Computed values

crystal; symmetry; system; method; remark; result; measured
Sc3In3Ga2N8; C2/m; neutral In-on-Sc antisite (site 2 of 2), 48-atom cell; r²SCAN; -; "mean outward relaxation of the nearest neighbours around the defect 0.035 Å; greatest distance moved by any host atom 0.178 Å"; -
SrMg2Rh2; I4/mmm; Al substituting for Mg, 1 in 10; SOGGA; doubtful: it includes the strain energy of another functional's geometry; substitutional energy -1.30 eV; -
CdZn4Te5; #8; (010) face, 8.7-Å-thick slab; r²SCAN; -; theoretical VBM–CBM gap 2.20 eV; -
InAl4P4As; #44; (100) face, 7.9-Å-thick slab; GGA-PBEsol; -; theoretical minimum direct energy gap 1.485 eV; -
W3MoS6Se2; #44; Te-for-Se substitution (Te(Se)), 1/4 substitution; LDA; -; "theoretical widest gap in the density of states around E_F 0.703 eV; theoretical energy gap between occupied and unoccupied states 0.703 eV"; -
AsTe2; #12; Cl-for-Te substitution (Cl(Te)) (3-fold site), 1/24 substitution; MACE-MPA-0 (machine-learned potential); -; substitutional energy -0.86 eV; -
CdSe; #160; neutral Li interstitial defect (Li(i)), supercell size: 24 atoms, chemical potential limit: Se-rich; HSE06; doubtful: it includes the strain energy of another functional's geometry; energy of formation 0.20 eV; -
LiTaCoGa; F-43m; (110) surface, 8.3 Å film; MACE-MPA-0 (machine-learned potential); -; surface energy 1.85 J m⁻²; -
rorisite (CaFCl); -; neutral vacant Cl site (Va(Cl)), relative to the pure elements, supercell of 48 atoms; HSE06; -; energy of formation 4.60 eV; -
Ta2WAl; #123; -; optB88-vdW; -; V/N 17.0 Å3/atom; -
K3NbSe2Te2; #42; -; PET-OMat-S (machine-learned potential); -; "modulus of rigidity (Hill average) 6.85 GPa; Hill-averaged Young's modulus 17.46 GPa; ν_VRH 0.275; polycrystalline longitudinal sound velocity 2.538 km s⁻¹; shear sound speed (polycrystalline) 1.414 km s⁻¹; Debye temperature derived from elastic moduli 139.7 K"; -
Hf4FePt; #124; (101) face, 6.3-Å-thick slab; HSE06; doubtful: it includes the strain energy of another functional's geometry; surface energy 1.97 J m⁻²; -
Fe4Co3; -; (001) film, thickness ≈ 10 Å, indexed as {100} in the underlying cubic cell, Ru substituted for the outermost Fe; WC; -; magnetization M 1.84 μB/atom; -
La6In2N; -; (111) film, thickness t ≈ 12 Å (ordered-cell indices); HSE03; -; theoretical VBM–CBM gap 0.00 eV; -
Li2Sn2Se3; #2; Mg-for-Li substitution (Mg(Li)), 1/10 substitution; HSE06; doubtful: it includes the strain energy of another functional's geometry; substitutional energy 0.74 eV; -
La2YIn3Te6; #12; neutral vacant In site (Va(In)) (site 1 of 2), relative to the pure elements, supercell of 36 atoms; GGA-PBEsol; doubtful; energy of formation 0.27 eV; -
ZnSiO3; Pnma; neutral O vacancy (4-fold site), 40-atom cell, from the pure elements; r²SCAN; -; energy of formation 5.93 eV; -
La2IrPd; #11; (010) face, 6.5-Å-thick slab; N12; -; N(E) within ~0.2 eV of E_F 0.825 states/eV per atom; -
MgZn5GeO8; #71; -; HSE06; -; theoretical VBM–CBM gap 3.37 eV; -
TiNi; #71; -; r²SCAN; -; "lattice parameter along the a axis 3.150 Å; unit-cell parameter b 3.883 Å; length of lattice vector c 13.37 Å; ρ_calc 6.491 g/cc; mean nearest-neighbour (NN) spacing 2.454 Å; Ni–neighbour distance averaged over the 11 closest atoms 2.658 Å"; TiNi (austenite, Pm-3m): density 6.45 g/cm³ (typical value for wire)
NbW2Mo8; C2/m; (001) surface, 11.9 Å film; r2SCAN+SOC; -; N(E) within ~0.2 eV of E_F 0.636 states/eV per atom; -
In3NAsSb; Cm; -; MS1; -; N(E) within ~0.4 eV of E_F 0.126 states/eV per atom; -
In2Ga4PSb5; #156; neutral vacant P site (Va(P)), supercell size: 48 atoms; HSE06; doubtful; "total spin magnetic moment of the cell 0.000 μ_B; largest local spin magnetic moment μ_spin 0.005 μ_B"; -
Hf4GaC2Se; #187; -; HSE06; -; N(E) within ~0.4 eV of E_F 0.192 states/eV per atom; -
NbCoGe; Pnma; (001) surface, 14.2 Å film; HSE06; -; N(E) within ~0.2 eV of E_F 0.365 states/eV per atom; -
NiAgCu2; #160; (11-20) face, 7.9-Å-thick slab; GGA-PBEsol; -; "N(E) within ~0.2 eV of E_F 0.624 states/eV per atom; spin polarisation in the vicinity of the Fermi level -30.25 %; largest local spin magnetic moment μ_spin 0.485 μ_B"; -
Cd2HgZn2Se5; #160; (11-20) face, 6.3-Å-thick slab; r²SCAN; -; surface energy 0.34 J m⁻²; -
Zn4Se3Te; #25; neutral H interstitial defect (H(i)), relative to the pure elements, supercell of 32 atoms; LDA; doubtful: it includes the strain energy of another functional's geometry; energy of formation 1.67 eV; -
La4Te7; Cmm2; -; GGA-PBEsol; doubtful: it relaxed to a cell whose proportions differ from the given one's by over 8%; N(E) within ~0.4 eV of E_F 0.158 states/eV per atom; -
MoP; #194; neutral vacant Mo site (Va(Mo)), (0001)-oriented, in-plane biaxial strain of +1%, supercell size 36 atoms; optB88-vdW; -; N(E) within ~0.4 eV of E_F 0.427 states/eV per atom; -
MgLaNi2Si2; #12; Fe-for-Ni substitution (Fe(Ni)), 1/8 substitution; HSE06; -; "N(E) within ~0.4 eV of E_F 0.424 states/eV per atom; spin polarisation in the vicinity of the Fermi level 8.39 %; total spin magnetic moment of the cell 2.329 μ_B; largest local spin magnetic moment μ_spin 2.720 μ_B"; -
Rb2SrSnTe4; #121; (001) face, 8.0-Å-thick slab; r²SCAN; -; surface energy 0.46 J m⁻²; -